Q: What does HSE06 with spin–orbit coupling give for electron carriers in N1 O3 P1 Sr2 in Pnma?
A: The maximum PF/τ at 900 K with a Seebeck coefficient of at least 100 μV/K in magnitude is 14 ×10¹⁰ W/(m K² s).